Simulation summary

elemental rhodium in Fm-3m, substitutional Pd dopant by r2SCAN + defect scattering theory → Δρ0/c in the dilute limit 0.668 μΩ cm per at.%
IGZO in R3m, In-site Ta, orientationally averaged, ordered configuration, +2 charge state, without scattering by free carriers by HSE06 (partly with r2SCAN force constants) + T-matrix and Boltzmann transport (remark: the same calculation in r2SCAN missed its lab check on dopants that give free carriers; the defect's scattering is probably a little low; the real, disordered material conducts heat much less well) → concentration of defects at which the phonon thermal conductivity at 300 K falls by 10% 3.4e+19 cm⁻³, concentration of defects at which the phonon thermal conductivity at 300 K falls by 50% 8.7e+20 cm⁻³
amorphous Ga-Zn oxide (Ga:Zn = 1:5), O atom (bonded to 4 Zn; 2.81 Å from the defect) at an O vacancy holding two H (charge +2; as one H on metal and a hydroxyl; the missing O was bonded to 4 Zn; nearest metals Zn at 2.1 Å, Zn at 2.2 Å, Zn at 2.3 Å, Zn at 2.8 Å and Zn at 3.7 Å) by r²SCAN (remark: not checked against measurements; a learned potential made the glass; without the cell's charged background, about 0.2 eV higher per unit of positive charge; with the core hole its sign may differ) → initial-state ΔBE(O 1s) vs. the O mean in the defect-free film 0.79 eV, initial-state O 1s core-level binding energy shift relative to the same atom in the defect-free structure 0.62 eV
gas-phase reaction InBr3(NCMe) → InBr3 + MeCN, NCMe: acetonitrile by PBE0-D3(BJ) (remark: this method missed its lab check) → BDE_298 76.4 kJ/mol, molar reaction entropy Δ_rS_m at 298 K and 1 bar 131 J/(mol K)
amorphous In-Ga-Zn oxide (In:Ga:Zn = 3:1:1), O atom (of a hydroxyl; neighbours In at 2.20 Å (which has 5 O), In at 2.21 Å (6 O), In at 2.38 Å (6 O); H at 1.009 Å; 1.01 Å from the defect) at interstitial H (charge +1; as a hydroxyl; nearest metals In at 2.6 Å, In at 2.6 Å, In at 2.8 Å, In at 2.9 Å and In at 3.1 Å) by HSE06 ΔSCF on r2SCAN geometries (remark: a learned potential made the glass; without the cell's charged background, about 0.2 eV higher per unit of positive charge) → oxygen 1s core-level binding energy minus its mean value in the film without defects 1.56 eV
B82-Zr2Al in P63/mmc by RPBE//rev-vdW-DF2 → formation enthalpy at 298 K including harmonic vibrational contributions -0.355 eV/atom
aqueous-phase Si–N bond scission by F⁻/NH4⁺ in the SiN_x model cluster Si(OH)3-NH2, extra explicit H2O: 3, etchant: 1 mol/L, preassociated, mechanism: associative by DLPNO-CCSD(T)/CBS//B3LYP-D4 plus ωB97M-V/SMD solvation (remark: this method missed its lab check) → G(reactant complex) − G(separated reactants) at 25 °C 27.9 kJ/mol, G_rel of the Si–F bond-forming, H-transfer transition state TS1 (25 °C, zero at separated reactants) 46.0 kJ/mol, G(adduct intermediate) − G(separated reactants) at 25 °C -19.6 kJ/mol, free energy of the second transition state (Si–N bond breaking) relative to the isolated reactants at 25 °C -4.3 kJ/mol, Gibbs free energy change from the separated reactants to the product complex at 25 °C -20.2 kJ/mol
the gas-phase reaction Ir(iPr-amd)(C2H4)2 → Ir(C2H4)2 + iPr-amd, iPr-amd: N,N'-diisopropylacetamidinato by ωB97M(2)//PBE0-D3(BJ) (remark: not checked against measurements; far from the other functionals) → BDE_298 367.3 kJ/mol